Within r2SCAN, scandium cobalt rhodium boride (ScCoRh2B) (P4/mmm) is found to have a site moments (Sc) of -0.12 μB, a site moments (Co) of 1.16 μB, a site moments (Rh) of 0.10 μB and a site moments (B) of -0.05 μB. Within r2SCAN, Ba4Au (Cm) is found to have a volume of 51 Å³ per atom.